DFT results

1. InGaAl8As8Sb2 in #5: PBEsol ΔH_mix relative to GaAl4As4Sb (Imm2) and InAl4As4Sb (Imm2) 0.409 meV atom⁻¹
2. Zr5Ga2Sb in #69, neutral Zr-on-Ga antisite defect, calculated in a cell of 32 atoms: r2SCAN+SOC electronic DOS in a window of about ±0.4 eV centered on the Fermi energy 0.894 states/eV per atom
3. Zr4Al in I4/m, (001) surface, 8.5 Å film: PET-OMAD-S (machine-learned potential) specific surface energy 1.60 J/m²
4. BaAg2GaSn in #129, (1 0 0) surface plane, thickness t = 11.8 Å: r2SCAN+SOC specific surface energy 0.72 J/m²
5. Cu3Sn in #139, (1 0 0) surface plane, thickness t = 7.7 Å: r2SCAN work function 4.54 eV
6. La3Sn4Bi in #140: PBEsol electronic DOS in a window of about ±0.4 eV centered on the Fermi energy 0.592 states/eV per atom
7. KRuTeO6 in #149: r2SCAN (remark: not the ground state) computed largest energy gap near the Fermi level 0.535 eV, computed gap between the highest occupied and lowest unoccupied levels 0.535 eV
8. lithium thioantimonate (Li3SbS4) in #31: PBEsol ρ 2.614 g/cm3, nearest-neighbor distance averaged over all atoms 2.369 Å, length of lattice vector a 7.928 Å, b-axis lattice constant 6.816 Å, cell length c 6.368 Å, average nearest-neighbor distance around Li (CN = 4) 2.429 Å